DFT results

[DFT-r2SCAN] Ag2AlCa8 (space group C2/m): avg. Bader vol. (Ca) = 20.8 Å3, avg. Bader vol. (Ag) = 62.3 Å3, avg. Bader vol. (Al) = 72.5 Å3
[DFT-r2SCAN] AsIO5 (space group Cc): theoretical SOC-corrected minimum direct gap = 3.04 eV
[DFT-r2SCAN] Bi2GeZr5 (space group Pbam): per-atom electron population of the occupied Bi(6s) states = 1.5, centre of gravity of the occupied Bi 6s states with respect to the Fermi energy = -11.95 eV, per-atom electron population of the occupied Bi(6p) states = 3.6, centre of gravity of the occupied Bi 6p states with respect to the Fermi energy = -3.67 eV
[DFT-r2SCAN] B4Cr2Ti (space group Immm): interband ε2 at 0.5 eV = 77, interband ε2 at 0.75 eV = 46, interband ε2 at 1 eV = 40, interband ε2 at 1.25 eV = 34, interband ε2 at 1.5 eV = 29, interband ε2 at 2 eV = 21
[r2SCAN+rVV10 shifted to the HSE06 gap] CrSbTe3 (space group Pnma): refractive index along the a axis at 589 nm = 4.12, refractive index along the b axis at 589 nm = 4.46, refractive index n in the crystallographic c direction at λ = 589 nm = 4.80
[r2SCAN shifted to the HSE06 gap] AgSeO4 (space group Pnma): RI (long-wavelength limit) = 2.33, electronic contribution to the dielectric constant = 5.44, refractive index at 589 nm = 3.45, birefringence in the long-wavelength limit = 0.260, optical birefringence at 589 nm = 0.916, direct absorption edge (α = 1 μm⁻¹) = 2.14 eV
[DFT-r2SCAN] GaNV2 (space group R3m): principal component of the electric field gradient at the gallium site = -13.0 ×10²¹ V/m², asymmetry parameter η of the Ga EFG tensor = 0.03, Ga quadrupolar coupling constant CQ (absolute value) = 53.6 MHz, highest Ga NQR frequency = 26.8 MHz, principal component of the electric field gradient at the nitrogen site = 0.20 ×10²¹ V/m², asymmetry parameter η of the N EFG tensor = 0.07
[DFT-r2SCAN] AlPt5Y (space group P4/mmm): formation energy = -0.93 eV per atom
[r2SCAN+U] Ag3Ni(PO4)2 (space group C2/m): (ρλ)_max (worst transport axis) = 84.7 ×10⁻¹⁶ Ω m², spin polarization of the current = 92 %
[DFT-r2SCAN] Al4Cu2LaNi (space group R-3m): interband ε2 at 3 eV = 13, interband ε2 at 5 eV = 7.4
[DFT-r2SCAN] Ag4Ba2In3Mg (space group P-4m2): (ρλ)_max (worst transport axis) = 21.7 ×10⁻¹⁶ Ω m²
[DFT-r2SCAN] Cr3Mn4Se8 (space group R-3m): dNN(Mn–Se) = 2.45 angstrom, dNN(Cr–Se) = 2.53 angstrom
[DFT-r2SCAN] Rb4RhO5 (space group I4): theoretical electronic band gap = 1.11 eV
[DFT-r2SCAN] Ni2PdSe4 (space group P-1): DOS at the Fermi level = 0.54 per eV per atom
[DFT-r2SCAN] Ca2RhSn2 (space group C2/m): incompressibility = 59 GPa
[DFT-r2SCAN] Mg3Pd (space group Pnma): theoretical electronic band gap = 0.00 eV